Calculated properties

We ran r2SCAN on Al₂Ga₈Zn (P4/mmm) and found that its permittivity at 633 nm (ε1) is -58 and its permittivity at 633 nm (ε2) is 19.
We ran r2SCAN on Ag₂Sr₃ (P4/mbm) and found that its unscreened plasma energy of free electrons is 2.64 eV, its least unscreened plasma energy over polarisations is 2.51 eV, its lowest plasmon is 4.27 eV, its width of clear window above plasmon is 0.00 eV, its plasmonic quality −ε1/ε2 at 633 nm is 1.0 and its sunlight absorbed by an opaque piece is 32 %.
When Ag₄Ca₃Sn₂ (C2/m) is calculated with r2SCAN, the nearest neighbours (Ag–Sn) is 2.76 Å, the nearest neighbours (Ag–Ag) is 2.78 Å and the nearest neighbours (Ca–Ag) is 3.15 Å.
When AgGa₅In₂ (P2₁/m) is calculated with r2SCAN, the field gradient Vzz (Ag) is 6.82 ×10²¹ V/m² and the field gradient's asymmetry (Ag) is 0.72.
We ran r2SCAN on O₂₁Si₆Sr₇Zr (R-3) and found that its calculated band gap is 5.17 eV.
When CrPtTi₂ (P4/mmm) is calculated with r2SCAN, the interband ε2 (3 eV) is 20 and the interband ε2 (5 eV) is 11.
When La₂O₄SeSi (Pbcm) is calculated with r²SCAN+SOC, the valence spin splitting is 0.00 meV, the valence spin splitting coefficient α is 0.00 eV Å, the conduction spin splitting is 0.00 meV and the conduction spin splitting coefficient α is 0.00 eV Å.
We ran r2SCAN on CHf₂N (P4/mmm) and found that its volume is 12.0 Å³ per atom.
When O₇Pu₂Si₂ (C2/m) is calculated with HSE06, the calculated band gap is 3.42 eV.
When C₁₄H₁₃AuCl₂N₄O₂ (P-1) is calculated with r²SCAN+rVV10, the energy of formation is -0.17 eV per atom.
We ran r2SCAN on Ir-193 Moessbauer spectrometry of Fe₂IrPt₆ (Fmmm) and found that its isomer shift against Ir metal (Ir) is -0.13 mm/s.
When Dy2RhSi3 (P63/mmc) is calculated with r2SCAN, the nearest neighbours (Rh–Si) is 2.35 Å, the nearest neighbours (Si–Si) is 2.35 Å, the nearest neighbours (Dy–Rh) is 3.01 Å and the nearest neighbours (Dy–Si) is 3.03 Å.
We ran r2SCAN on BaPtGa3 (Cmcm) and found that its field gradient Vzz (Ba) is 4.84 ×10²¹ V/m², its field gradient's asymmetry (Ba) is 0.02, its quadrupole coupling size (Ba) is 27.6 MHz and its highest NQR line (Ba) is 13.8 MHz.
We ran r2SCAN on Bi₃CuS₅ (C2/m) and found that its volume is 24.3 Å³ per atom.
We ran GW (G0W0@r²SCAN) on ilmenite-type lithium niobate and found that its calculated band gap is 6.03 eV. When LiNbO3 (R3c) is measured, the band gap is 4.0 eV (approximate value).
We ran r2SCAN on Au₄CaMg₂Y (R-3m) and found that its volume is 20.6 Å³ per atom.
When Ge₁₂P₃PdSi₁₆ (P1) is calculated with r2SCAN, the volume is 20.8 Å³ per atom.
When AuGa₃La₂Zn₄ (P-4m2) is calculated with r2SCAN, the states at Fermi level with spin-orbit coupling is 0.35 per eV per atom.
We ran r2SCAN on Hf₂N (dihafnium nitride) (P4₂/mnm) and found that its reflectance (450 nm) is 40 %, its reflectance (550 nm) is 41 %, its reflectance (633 nm) is 44 % and its reflectance (650 nm) is 45 %.
We ran r2SCAN on Ni3Al (P63/mmc) and found that its plasma frequency is 2.69 eV, its rms Fermi velocity is 2.10 ×10⁵ m/s, its resistivity times mean free path is 15.9 ×10⁻¹⁶ Ω m², its lowest plasma frequency is 1.95 eV, its highest plasma frequency is 3.75 eV and its resistivity times mean free path along best axis is 8.84 ×10⁻¹⁶ Ω m².
We ran r2SCAN on AgAuMg₄Pd₂ (R-3m) and found that its absorption of a small sphere in water (400 to 700 nm) is 25 μm²/μm³ and its absorption of a small sphere in water (700 to 1350 nm) is 1.3 μm²/μm³.
When CaO₁₂Pu₃Rb₂ (P-1) is calculated with r²SCAN+U, the net moment is 0.11 μB per atom.
We ran r²SCAN shifted to the HSE06 gap on Ba4CaZr5O15 (P4/m) and found that its refractive index at long wavelengths is 2.02, its electronic permittivity is 4.09, its refractive index at 589 nm is 2.06, its birefringence at long wavelengths is 0.001, its birefringence at 589 nm is 0.001 and its Abbe number is 36.
We ran r2SCAN on Ge₂Th₃ (P4/mbm) and found that its mean Bader charge (Th) is 1.02 e and its mean Bader charge (Ge) is -1.53 e.